crystal  system  theory  remark  quadrupole coupling C_Q of ¹⁷O [MHz]
a-InGaZnO4 (cooling rate 3 K/ps)  O atom (bonded to 2 Ga and 1 Zn; 2.29 Å from the defect) at interstitial H (charge -1; as a hydroxyl; nearest metals Zn at 2.5 Å, Ga at 2.7 Å, Ga at 2.8 Å, Zn at 2.8 Å and In at 2.9 Å)  HSE06 on r2SCAN geometries  such values missed their lab check; a learned potential made the glass; metals trap two of the electrons, and in HSE06 such forms are almost never as stable as charge +1  5.02